Computed values

RuFe₂CrTa₂ (No. 12); SevenNet-l3i5 (machine-learned potential); average volume per atom 13.8 Å3/atom